Calculated properties

Compound & Space group & Functional & Result \\
\hline
K$_{5}$CuAs$_{2}$ & P6$_{3}$/mmc, hexagonal & r2SCAN+rVV10 with independent particles and HSE06's gap & high-frequency dielectric constant ε$_{∞}$ in the independent-particle approximation 5.81; spread of the absorption onset energy E$_{onset}$ between polarisations 0.04 eV; photovoltaic efficiency limit for an absorber thickness of 500 nm 18.4 %; abs. coeff. (589 nm) 7.83 per μm \\
GeSi$_{2}$ & Cmc2$_{1}$, orthorhombic & HSE06 & E$_{f}$ 0.03 eV/atom \\